First-principles data

When Sc5PbB8Bi (space group P3m1) is calculated with r2SCAN+rVV10, the shear modulus is 71 GPa and the Young's modulus is 174 GPa. We ran DFT (r2SCAN) on cubic ordered NiGe0.25Si1.75 (space group #215) and found that its shear modulus is 55 GPa and its Young's modulus is 149 GPa. We ran DFT (r2SCAN) on cubic MnInCr4Se8 (space group #216) and found that its shear modulus is 23 GPa and its Young's modulus is 62 GPa. When rhombohedral Na3(OH)Te (space group #160) is calculated with r2SCAN+rVV10, the shear modulus is 17 GPa and the Young's modulus is 43 GPa. We ran DFT (r2SCAN) on BeZn2Si3As6 (space group Pna21) and found that its shear modulus is 52 GPa and its Young's modulus is 128 GPa. We ran DFT (r2SCAN) on tetragonal SrSnTe2 (space group #123) and found that its shear modulus is 22 GPa and its Young's modulus is 56 GPa. We ran DFT (r2SCAN) on MgIn2O4 (space group Imma) and found that its shear modulus is 59 GPa and its Young's modulus is 156 GPa. We ran r2SCAN+rVV10 on tetragonal Mg5In4Ga4Se17 (space group #82) and found that its shear modulus is 18 GPa and its Young's modulus is 47 GPa. We ran DFT (r2SCAN) on monoclinic ordered Hf0.5Zr0.5O2 (space group #4) and found that its shear modulus is 97 GPa and its Young's modulus is 251 GPa. When Hf2In2C (space group P63/mmc) is calculated with DFT (r2SCAN), the shear modulus is 64 GPa and the Young's modulus is 160 GPa. We ran DFT (r2SCAN) on La2Pb5Sn3 (space group P4/mmm) and found that its shear modulus is 17 GPa and its Young's modulus is 45 GPa. When Co4Al2CAs (space group P4mm) is calculated with DFT (r2SCAN), the shear modulus is 77 GPa and the Young's modulus is 200 GPa.